Crystal; Space group; Theory; Result
orthorhombic VMnRuPt; Pmmm, #47; r2SCAN; "ħω_p (intraband, unscreened) 4.78 eV; minimum Drude plasma frequency over polarization directions 4.58 eV; energy of the lowest plasmon mode 11.78 eV; αs (opaque sample) 38 %; luminous transmittance T_lum for a 10 nm thin film 11 %; spectral width of the hyperbolic regime 0.00 eV"
tetragonal BaPdIn2Sn; I4mm, #107; r2SCAN; "ħω_p (intraband, unscreened) 5.07 eV; minimum Drude plasma frequency over polarization directions 4.64 eV; energy of the lowest plasmon mode 11.24 eV; plasmonic FOM (−Re ε/Im ε) at 633 nm 0.11; αs (opaque sample) 41 %; luminous transmittance T_lum for a 10 nm thin film 25 %"
monoclinic La3Cd2As6; C2/m, #12; r2SCAN; "ħω_p (intraband, unscreened) 4.11 eV; minimum Drude plasma frequency over polarization directions 0.46 eV; energy of the lowest plasmon mode 13.90 eV; αs (opaque sample) 54 %; luminous transmittance T_lum for a 10 nm thin film 36 %; spectral width of the hyperbolic regime 0.77 eV"
orthorhombic ScPtGaSi; Amm2, #38; r2SCAN; "ħω_p (intraband, unscreened) 3.59 eV; minimum Drude plasma frequency over polarization directions 3.28 eV; energy of the lowest plasmon mode 17.15 eV; αs (opaque sample) 46 %; luminous transmittance T_lum for a 10 nm thin film 20 %; spectral width of the hyperbolic regime 0.00 eV"
tetragonal Sc5AuGa4; P4/mmm, #123; r2SCAN; "ħω_p (intraband, unscreened) 3.09 eV; minimum Drude plasma frequency over polarization directions 1.74 eV; energy of the lowest plasmon mode 13.85 eV; plasmonic FOM (−Re ε/Im ε) at 633 nm 0.09; αs (opaque sample) 41 %; luminous transmittance T_lum for a 10 nm thin film 22 %"
cubic CrMnAs; F-43m, #216; r2SCAN; "ħω_p (intraband, unscreened) 4.37 eV; energy of the lowest plasmon mode 16.12 eV; αs (opaque sample) 54 %; luminous transmittance T_lum for a 10 nm thin film 36 %; mean interband ε″ (800–2500 nm) 12"
hexagonal niobium arsenide (NbAs); P6_3/mmc, #194; r2SCAN; "ħω_p (intraband, unscreened) 3.07 eV; energy of the lowest plasmon mode 20.84 eV; plasmonic FOM (−Re ε/Im ε) at 633 nm 0.09; αs (opaque sample) 42 %; luminous transmittance T_lum for a 10 nm thin film 24 %; spectral width of the hyperbolic regime 0.00 eV"
rhombohedral Mg4AuGa; R-3m, #166; r2SCAN; "ħω_p (intraband, unscreened) 5.57 eV; minimum Drude plasma frequency over polarization directions 5.02 eV; energy of the lowest plasmon mode 2.21 eV; above-plasmon transparency window width 0.00 eV; plasmonic FOM (−Re ε/Im ε) at 633 nm 1.6; αs (opaque sample) 27 %"
orthorhombic Y2Pd3Pt3; Pmmm, #47; r2SCAN; "ħω_p (intraband, unscreened) 4.77 eV; minimum Drude plasma frequency over polarization directions 4.12 eV; energy of the lowest plasmon mode 20.07 eV; αs (opaque sample) 47 %; luminous transmittance T_lum for a 10 nm thin film 15 %; spectral width of the hyperbolic regime 0.00 eV"
MgTi4InC2; P-6m2; r2SCAN; "ħω_p (intraband, unscreened) 3.60 eV; minimum Drude plasma frequency over polarization directions 1.55 eV; energy of the lowest plasmon mode 13.36 eV; αs (opaque sample) 48 %; luminous transmittance T_lum for a 10 nm thin film 27 %; spectral width of the hyperbolic regime 0.00 eV"
Pd20Sb7; R-3; r2SCAN; "ħω_p (intraband, unscreened) 3.02 eV; minimum Drude plasma frequency over polarization directions 2.57 eV; plasmonic FOM (−Re ε/Im ε) at 633 nm 0.26; αs (opaque sample) 39 %; luminous transmittance T_lum for a 10 nm thin film 31 %; mean interband ε″ (800–2500 nm) 44"
rhombohedral Fe3Rh4Zn; R-3m, #166; r2SCAN; "ħω_p (intraband, unscreened) 4.51 eV; minimum Drude plasma frequency over polarization directions 4.42 eV; αs (opaque sample) 41 %; luminous transmittance T_lum for a 10 nm thin film 14 %; spectral width of the hyperbolic regime 0.00 eV; mean interband ε″ (800–2500 nm) 24"
tetragonal SrScGa2; P4/mmm, #123; r2SCAN; "ħω_p (intraband, unscreened) 4.49 eV; minimum Drude plasma frequency over polarization directions 3.51 eV; energy of the lowest plasmon mode 12.62 eV; plasmonic FOM (−Re ε/Im ε) at 633 nm 0.14; αs (opaque sample) 43 %; luminous transmittance T_lum for a 10 nm thin film 24 %"
tetragonal Pd7GaTe2; I4/mmm, #139; r2SCAN; "ħω_p (intraband, unscreened) 3.30 eV; minimum Drude plasma frequency over polarization directions 3.09 eV; plasmonic FOM (−Re ε/Im ε) at 633 nm 0.58; αs (opaque sample) 38 %; luminous transmittance T_lum for a 10 nm thin film 26 %; spectral width of the hyperbolic regime 0.00 eV"
hexagonal VCrB4; P6/mmm, #191; r2SCAN; "ħω_p (intraband, unscreened) 3.52 eV; minimum Drude plasma frequency over polarization directions 3.10 eV; energy of the lowest plasmon mode 10.05 eV; plasmonic FOM (−Re ε/Im ε) at 633 nm 0.21; αs (opaque sample) 40 %; luminous transmittance T_lum for a 10 nm thin film 25 %"
tetragonal ScZr2GaC; P4/mmm, #123; r2SCAN; "ħω_p (intraband, unscreened) 3.73 eV; minimum Drude plasma frequency over polarization directions 3.64 eV; energy of the lowest plasmon mode 15.83 eV; αs (opaque sample) 52 %; luminous transmittance T_lum for a 10 nm thin film 16 %; spectral width of the hyperbolic regime 0.00 eV"
La5Al; Cmmm; r2SCAN; "ħω_p (intraband, unscreened) 3.46 eV; minimum Drude plasma frequency over polarization directions 3.26 eV; energy of the lowest plasmon mode 10.00 eV; plasmonic FOM (−Re ε/Im ε) at 633 nm 0.73; αs (opaque sample) 28 %; luminous transmittance T_lum for a 10 nm thin film 20 %"
tetragonal Ba2RhAu3In4; P-4m2, #115; r2SCAN; "ħω_p (intraband, unscreened) 4.23 eV; minimum Drude plasma frequency over polarization directions 2.89 eV; energy of the lowest plasmon mode 10.02 eV; plasmonic FOM (−Re ε/Im ε) at 633 nm 0.69; αs (opaque sample) 35 %; luminous transmittance T_lum for a 10 nm thin film 34 %"
hexagonal Co5Zn; P-62m, #189; r2SCAN; "ħω_p (intraband, unscreened) 6.29 eV; minimum Drude plasma frequency over polarization directions 6.14 eV; energy of the lowest plasmon mode 14.15 eV; plasmonic FOM (−Re ε/Im ε) at 633 nm 0.52; αs (opaque sample) 30 %; luminous transmittance T_lum for a 10 nm thin film 18 %"
tetragonal Ca2YPt7P3; I-4m2, #119; r2SCAN; "ħω_p (intraband, unscreened) 2.60 eV; minimum Drude plasma frequency over polarization directions 1.57 eV; energy of the lowest plasmon mode 14.31 eV; αs (opaque sample) 45 %; luminous transmittance T_lum for a 10 nm thin film 24 %; spectral width of the hyperbolic regime 0.00 eV"
hexagonal HfNbNi6; P-6m2, #187; r2SCAN; "ħω_p (intraband, unscreened) 2.94 eV; minimum Drude plasma frequency over polarization directions 2.62 eV; energy of the lowest plasmon mode 10.60 eV; αs (opaque sample) 40 %; luminous transmittance T_lum for a 10 nm thin film 10 %; spectral width of the hyperbolic regime 0.00 eV"
monoclinic Ca2Pd3Ge2; C2/m, #12; r2SCAN; "ħω_p (intraband, unscreened) 3.47 eV; minimum Drude plasma frequency over polarization directions 1.25 eV; energy of the lowest plasmon mode 12.99 eV; plasmonic FOM (−Re ε/Im ε) at 633 nm 0.30; αs (opaque sample) 44 %; luminous transmittance T_lum for a 10 nm thin film 38 %"
rhombohedral Y2Rh3Au; R-3m, #166; r2SCAN; "ħω_p (intraband, unscreened) 4.08 eV; minimum Drude plasma frequency over polarization directions 3.95 eV; plasmonic FOM (−Re ε/Im ε) at 633 nm 0.07; αs (opaque sample) 36 %; luminous transmittance T_lum for a 10 nm thin film 17 %; spectral width of the hyperbolic regime 0.00 eV"
cubic HfAl7; Fm-3m, #225; r2SCAN; "ħω_p (intraband, unscreened) 6.55 eV; energy of the lowest plasmon mode 16.17 eV; plasmonic FOM (−Re ε/Im ε) at 633 nm 1.4; αs (opaque sample) 20 %; luminous transmittance T_lum for a 10 nm thin film 18 %; mean interband ε″ (800–2500 nm) 83"
Sc2Mo2C3; C2/m; r2SCAN; "ħω_p (intraband, unscreened) 2.69 eV; minimum Drude plasma frequency over polarization directions 2.12 eV; energy of the lowest plasmon mode 19.44 eV; αs (opaque sample) 49 %; luminous transmittance T_lum for a 10 nm thin film 26 %; spectral width of the hyperbolic regime 0.00 eV"
Ni2Pt2Cu; Immm; r2SCAN; "ħω_p (intraband, unscreened) 5.18 eV; minimum Drude plasma frequency over polarization directions 4.59 eV; plasmonic FOM (−Re ε/Im ε) at 633 nm 0.74; αs (opaque sample) 28 %; luminous transmittance T_lum for a 10 nm thin film 22 %; spectral width of the hyperbolic regime 0.00 eV"
monoclinic Mg8PtCu2; C2/m, #12; r2SCAN; "ħω_p (intraband, unscreened) 6.14 eV; minimum Drude plasma frequency over polarization directions 5.44 eV; energy of the lowest plasmon mode 11.85 eV; plasmonic FOM (−Re ε/Im ε) at 633 nm 1.0; αs (opaque sample) 21 %; luminous transmittance T_lum for a 10 nm thin film 24 %"
tetragonal V2MnCoIr2Al2; P-4m2, #115; r2SCAN; "ħω_p (intraband, unscreened) 3.28 eV; minimum Drude plasma frequency over polarization directions 3.11 eV; energy of the lowest plasmon mode 20.00 eV; αs (opaque sample) 47 %; luminous transmittance T_lum for a 10 nm thin film 22 %; spectral width of the hyperbolic regime 0.00 eV"
trigonal Y2RhPt3In2; P3m1, #156; r2SCAN; "ħω_p (intraband, unscreened) 4.07 eV; minimum Drude plasma frequency over polarization directions 3.53 eV; energy of the lowest plasmon mode 12.37 eV; plasmonic FOM (−Re ε/Im ε) at 633 nm 0.25; αs (opaque sample) 39 %; luminous transmittance T_lum for a 10 nm thin film 30 %"
BaCaAu2In2; P-3m1; r2SCAN; "ħω_p (intraband, unscreened) 3.90 eV; minimum Drude plasma frequency over polarization directions 2.01 eV; energy of the lowest plasmon mode 7.87 eV; plasmonic FOM (−Re ε/Im ε) at 633 nm 0.24; αs (opaque sample) 43 %; luminous transmittance T_lum for a 10 nm thin film 32 %"
Pd5Cu2Au; I4/mmm; r2SCAN; "ħω_p (intraband, unscreened) 5.88 eV; minimum Drude plasma frequency over polarization directions 5.74 eV; plasmonic FOM (−Re ε/Im ε) at 633 nm 0.70; αs (opaque sample) 29 %; luminous transmittance T_lum for a 10 nm thin film 26 %; spectral width of the hyperbolic regime 0.00 eV"
hexagonal Hf4AlC2S; P-6m2, #187; r2SCAN; "ħω_p (intraband, unscreened) 3.17 eV; minimum Drude plasma frequency over polarization directions 1.91 eV; energy of the lowest plasmon mode 20.18 eV; αs (opaque sample) 49 %; luminous transmittance T_lum for a 10 nm thin film 32 %; spectral width of the hyperbolic regime 0.00 eV"